## adsorbed Ni 5-mer on O-modified Ru(0001) (2×2 adlayer, θ = 1/4, hcp threefold sites), no chemical reaction with the support
RPBE results
remark: the same calculation in r2SCAN+rVV10 missed its lab check; rests on an intact structure that is metastable against reacting with the surface
energy of the heaped or upright form less the flat-lying form: 0.63 eV

## cluster of 3 tungsten atoms on the (0001) face of α-Al₂O₃ fluorinated with 15.3 bridging fluorine atoms per square nanometer, no chemical reaction with the support
r2SCAN+rVV10 results
remark: this method missed its lab check; the flat form isn't level
energy of the heaped or upright form less the flat-lying form: 0.00 eV

## W_4 on clean MgO(100), no chemical reaction with the support
r2SCAN+rVV10 results
remark: this method missed its lab check; the flat form isn't level
energy of the heaped or upright form less the flat-lying form: 0.38 eV

## a 6-atom Cu cluster on Si(100)-(2×1), with one NH2 and one H on each dimer, and every NH2 on the same side of the row, unreacted with the surface
PBEsol results
remark: the same calculation in r2SCAN+rVV10 missed its lab check; an atom lies within the surface; a larger cell may hold a lower, longer shape; rests on an intact structure that is metastable against reacting with the surface; the flat form isn't level
energy of the heaped or upright form less the flat-lying form: -0.26 eV

## supported Cu_6 cluster on the θ-TaN(0001) surface with a complete NH layer in the next N positions, no chemical reaction with the support
PBEsol results
remark: the same calculation in r2SCAN+rVV10 missed its lab check; a lower flat form between the capping groups may have been missed; an idealized termination
energy of the heaped or upright form less the flat-lying form: -1.56 eV

## adsorbed platinum cluster of 4 atoms on single-layer MoS₂, no chemical reaction with the support
HSE06+D3(BJ)//r2SCAN+rVV10 results
remark: the same calculation in r2SCAN+rVV10 missed its lab check
energy of the heaped or upright form less the flat-lying form: -1.37 eV

## Ru_4 on clean AlN(101̄0), no chemical reaction with the support
r2SCAN+rVV10 results
remark: this method missed its lab check; a larger cell may hold a lower, longer shape; its magnetic state differs between methods
energy of the heaped or upright form less the flat-lying form: 0.41 eV

## a 6-atom Rh cluster on Ta(110), unreacted with the surface
r2SCAN+rVV10 results
remark: this method missed its lab check
energy of the heaped or upright form less the flat-lying form: 3.45 eV

## Mg ad-cluster of 3 atoms on W(110), no chemical reaction with the support
r2SCAN+rVV10 results
remark: this method missed its lab check; a much lower form may have been missed; the program warned about an electronic state
energy of the heaped or upright form less the flat-lying form: 4.02 eV

## tungsten cluster (n = 3) on a bare monoclinic-phase HfO₂(1̄11) substrate, no chemical reaction with the support
PBEsol results
remark: the same calculation in r2SCAN+rVV10 missed its lab check; rests on an intact structure that is metastable against reacting with the surface; the flat form isn't level
energy of the heaped or upright form less the flat-lying form: 0.28 eV

## a 5-atom Cu cluster on bare NiAl(110), unreacted with the surface
RPBE results
remark: the same calculation in r2SCAN+rVV10 missed its lab check
energy of the heaped or upright form less the flat-lying form: 0.43 eV

## Al_5 on clean TiN(100), no chemical reaction with the support
RPBE results
remark: the same calculation in r2SCAN+rVV10 missed its lab check; a larger cell may hold a lower, longer shape
energy of the heaped or upright form less the flat-lying form: 0.08 eV